| Formula | System | Theory | Remark | Segregation energy (from the interior of NiSi2) [eV] |
|---|---|---|---|---|
| Y in place of Ni at the interface of NiSi2(111) on Si(111), type B | 1.95×10¹⁴ per cm² | DFT-r2SCAN | another sort of site lies lower; a lone dopant may differ; an idealized interface; this method failed its lab check | -2.99 |